Task: estimate the GGA-PBEsol result for Sn2SeO5 (space group P-421c).
Answer: min. optical phonon freq. at Γ (imag. as negative) 22.40 1/cm

Task: estimate the GGA-PBEsol result for MnGe4S5 (space group I4) (remark: not the ground state).
Answer: min. optical phonon freq. at Γ (imag. as negative) 56.78 1/cm

Q: What does r²SCAN give for RbKTe5 (space group Cm)?
A: The min. optical phonon freq. at Γ (imag. as negative) is 46.32 1/cm.

Task: estimate the SevenNet-l3i5 (machine-learned potential) result for Mn4Fe2PbGa (space group P-4m2) (remark: not the ground state; doubtful: it relaxed to a cell whose proportions differ from the given one's by over 8%).
Answer: min. optical phonon freq. at Γ (imag. as negative) 84.14 1/cm